First-principles data

MgPtAu [Pnma, orthorhombic] by r2SCAN meta-GGA → energy of formation -0.60 eV/atom
PbFCl-type SrIF by r2SCAN meta-GGA → volume 27.7 Å³/atom
Pb₂(BF₄)F₃ [Cm, monoclinic] by r²SCAN with spin-orbit coupling → spin splitting at the valence edge in r2SCAN 38 meV, spin splitting at the conduction edge in r2SCAN 288 meV, valley splitting of the valence edge in r2SCAN 38 meV
AgAlSeS [P3m1, trigonal] by r²SCAN+rVV10 → net moment 0.00 μB/atom